Computed values

r²SCAN run on AlGa3Sb4 (space group P-43m) (remark: doubtful: it includes the strain energy of another functional's geometry) finished: formation energy per atom = -0.3 eV atom⁻¹